N₄RuTa₃ (space group P3̄m1) was studied in HSE06, where its enthalpy of formation equals -0.70 eV/atom. Within r²SCAN, AsNaSr (space group F4̄3m) is found to have an average lattice thermal conductivity at 300 K of 3.502 W m-1 K-1 and a κl,avg (300 K, no isotope scattering) of 3.505 W m-1 K-1. Within HSE06, TaW₄ (space group I4/mmm) is found to have a theoretical bandgap of 0.00 eV. Sn2SiGe3 (space group P3m1) was studied in PET-OMat-S (machine-learned potential), where its average volume per atom equals 27.3 A^3/atom. NiCuTe (space group F-43m) was studied in PBEsol, where its average volume per atom equals 16.1 A^3/atom. Within optB86b-vdW, CaMgN₄Sr₂Zn₂ (space group Amm2) is found to have a theoretical bandgap of 0.30 eV. In₄SSe₂Te (space group Pm) was studied in MACE-MPA-0+D3(BJ) (machine-learned potential), where its polycrystalline shear modulus in the Voigt-Reuss-Hill approximation equals 11.50 GPa, its E_Hill equals 29.59 GPa and its VRH Poisson's ratio equals 0.287. Au₂NbV (space group P4/mmm) (biaxially strained by +1.5% in the (110) plane) was studied in HSE06, where its near-Fermi-level density of states (DOS, window half-width ≈ 0.2 eV) equals 0.633 states/eV per atom, its ⟨vF⟩ equals 4.279 10⁵ m/s, its E_strained − E_unstrained equals 2.575 meV atom⁻¹ and its mean biaxial stress (tension positive) equals 3.152 GPa. Within HSE06, BaGe₃Ir (space group I4mm) is found to have a near-Fermi-level density of states (DOS, window half-width ≈ 0.2 eV) of 0.300 states/eV per atom. CaMgO₆Sn₂ (space group R3) was studied in LDA, where its average volume per atom equals 11.9 A^3/atom. Br₂I₂In₂KNa (space group P2/m) was studied in PBEsol (remark: doubtful: the cell and its end members may not have kept one structure), where its energy relative to the composition-weighted average of KNaIn₂I₄ and KNaIn₂Br₄ in their P2/m forms equals 9.662 meV atom⁻¹. HfCd (space group P4/nmm) was studied in PBEsol (remark: doubtful), where its ⟨vF⟩ equals 4.103 10⁵ m/s. Sc3GaN4 (space group Pmmm) (+0.8% biaxial strain in the (010) plane) was studied in PBEsol0, where its theoretical bandgap equals 2.16 eV. Within MS1, La2Cd4Zn2GaSn (space group C222) is found to have an enthalpy of formation of -0.36 eV/atom. Within PBEsol, Au₂Pt (space group C2/m) (+2.4% [100] uniaxial strain) (remark: doubtful) is found to have an E_strained − E_unstrained of 1.976 meV atom⁻¹. K3Na3SbAs2H3 (space group R3) was studied in r²SCAN+D3(BJ)-ATM, where its one-third of the trace of the high-frequency dielectric tensor equals 4.777 and its polarization-averaged long-wavelength refractive index equals 2.186. AsCl₅Fr₂ (space group I4mm) (biaxially strained by -0.75% in the (001) plane) was studied in r²SCAN, where its average volume per atom equals 36.7 A^3/atom. Within r²SCAN, AsMgMn₂N (space group Cmcm) (remark: doubtful: a missing or small moment may come from starting with too little spin, or none) is found to have an average volume per atom of 12.1 A^3/atom. Within B3LYP, Ga3AlNAs3 (space group Pm) is found to have an average volume per atom of 20.0 A^3/atom. Within r²SCAN, GeP₂Zn (space group P4̄m2) ((001) in-plane biaxial strain of +3%, no out-of-plane cell relaxation) is found to have an E_strained − E_unstrained of 20.05 meV atom⁻¹ and a mean biaxial stress (tension positive) of 5.101 GPa. L12 MnPt₃ (biaxially strained by +2% in the (111) plane) was studied in OFR2, where its net spin moment equals 1.08 μB/atom. In the lab, unstrained MnPt3 (Cu3Au type, Pm-3m) shows a saturation moment per atom of 1.01 μB (0 K, ordered state). Within r²SCAN, Co₄Ge₅Si₃ (space group P4̄3m) is found to have a volumetric mass density of 6.861 g cm⁻³, a mean NN distance of 2.364 angstrom, a lattice parameter a of 5.488 angstrom, an average distance from Si to its 4 nearest neighbors of 2.364 angstrom and an average distance from Ge to its 4 nearest neighbors of 2.384 angstrom. C₂HfN₂Nb₃ (space group P3m1) was studied in r²SCAN, where its enthalpy of formation equals -0.79 eV/atom. Mg2HgZn5S8 (space group P3m1) was studied in evGW0@r²SCAN, where its theoretical Eg (direct) equals 2.393 eV.